Calculated properties

DFT-LDA gives Mg2Ge2As3P in C2 an energy of mixing from MgGeP2 and MgGeAs2 in the I-42d structure of 1.188 meV/atom.